| compound | symmetry | system | method | remark | result |
|---|---|---|---|---|---|
| Al₃Cu₃Ni₂ | P6̄2m | - | r2SCAN | doubtful: the k-mesh, or the interpolation on it, may be too coarse | density of states within about 0.2 eV of the Fermi level 0.278 states/eV per atom |
| MnTlAsI₆ | P312 | - | r2SCAN | - | magnetic moment 0.56 μB per atom |
| MgSbSe₂I | C2/m | (100) surface, 13.2-Å-thick slab | HSE06 | - | mean distance to the nearest neighbour 2.662 Å; distance between the film's outermost nuclei 11.62 Å; shortest distance between two atoms 2.514 Å |
| Ni₆Ir₂Mn | P1̄ | (001) surface, 16.2-Å-thick slab | r2SCAN+rVV10 | not the ground state; doubtful: it includes the strain energy of another functional's geometry | surface energy 2.83 J/m² |
| ZnAuLaCa | F4̄3m | (110) surface, 7.7-Å-thick slab | PBEsol | - | work function 3.01 eV |
| Na5MoNO4 | Cmcm | S substituting for N, 1 in 4 | r2SCAN+D3(BJ)-ATM | - | net spin moment of the cell 1 μB |
| Cr₂CaSe₄ | P2/m | Mn dopant on a Cr site (site 2 of 2), site fraction 1/8 | PBEsol | - | net spin moment of the cell 25 μB; largest spin moment on one atom 3.739 μB |
| Cu₃Fe₄DyO₁₂ | Im3̄ | neutral Cu monovacancy, 40-atom supercell, referenced to the pure elements | PBEsol | - | formation energy 1.35 eV |
| Bi₂AuPtBa | P2₁/m | (010) surface, 9.8-Å-thick slab | PET-OMAD-S (machine-learned potential) | - | surface energy 0.52 J/m² |
| Cu₃AlTi | R3m | - | MACE-MPA-0 (machine-learned potential) | - | shear modulus (Hill average) 28.13 GPa; Young's modulus (Hill average) 78.37 GPa; highest zone-centre vibration of the computed cell 282.2 cm⁻¹; Poisson's ratio (Hill average) 0.393; longitudinal speed of sound in a polycrystal 4.959 km/s; transverse speed of sound in a polycrystal 2.084 km/s |
| FeLa₃C₃ | Cmcm | (010) surface, 10.6-Å-thick slab | r2SCAN | - | magnetic moment 0.28 μB per atom |
| InNiY | P31m | Sc dopant on an Y site, site fraction 1/9 | r2SCAN | - | lattice constant a 7.423 Å; lattice constant c 3.725 Å; mean distance from the doped site to its 11 nearest neighbours 3.026 Å; change in volume per atom -1.301 % |